Q: What does r²SCAN+rVV10 give for Rb4InSbBr12 (space group P4/mmm)?
A: The energy above the convex hull is 0.0 meV atom⁻¹, the cohesion energy is 2.81 eV per atom, the mass density is 4.30 g cm⁻³ and the SOC-corrected formation energy is -1.328 eV per atom.

Task: estimate the r²SCAN result for Ba2Zn2Ga (space group C2/m).
Answer: average volume per atom 29.4 Å3/atom